First-principles data

crystal & case & functional & remark & result \\
\hline
wet etching of the Si-O bond of Si(OH)₃-OAl(OH)₃⁻ by OH⁻ (cluster model of a silicate of Al) & explicit solvation by 3 further H2O, 1 mol dm⁻³ etchant, by an associative mechanism & ωB97M-V/C-PCM//B3LYP-D4 & this method missed its lab check; continuum solvation is poor at so high a charge; the metal has fewer neighbors than in many solids, so may react far more easily than its film; the metal may hold too few waters; forms with a further bridge, which can be much lower, were left out & log10 of the pseudo-first-order Eyring rate constant per bond in s⁻¹ at 25 °C and 1 mol/L etchant 0.6 \\
amorphous mixed oxide of indium, gallium and zinc in the atomic proportions 1:1:2 & Ga atom (bonded to 4 O; 3.25 Å from the defect) at an O vacancy holding one H (charge +1; as H on metal; the missing O was bonded to 2 In and 2 Zn; nearest metals Zn at 1.7 Å, In at 2.2 Å, In at 2.5 Å, Zn at 2.7 Å and Ga at 3.2 Å) & HSE06 on r2SCAN geometries & such values missed their lab check; a learned potential made the glass & ⁷¹Ga quadrupole coupling constant (C_Q) 15.5 MHz \\
ScF3(100) at its fivefold site & reaction Sc* + 3 F* + 2 NH3(g) → Sc vacancy + ScF(NH2)2(g) + 2 HF(g) at a top Sc atom (originally bonded to 5 F), 1.62 nm² cell & HSE06-D3(BJ)//r2SCAN+rVV10 & r2SCAN+rVV10 missed its lab check on which materials etch; includes a rearrangement of the surface; the vacancy's form may be peculiar to r2SCAN+rVV10 & energy of the overall reaction per atom removed 8.38 eV \\
aqueous OH⁻ etching of the Si–Si bond in Si(NH₂)₃-SiH₃, a cluster model of Si-rich nitride & explicit solvation by 3 further H2O, 1 mol dm⁻³ etchant, by an associative mechanism & LC-ωPBE-D3(BJ)/SMD//B3LYP-D4 & this method missed its lab check & Gibbs free energy of the product complex relative to the separated reactants at 25 °C -85.8 kJ/mol \\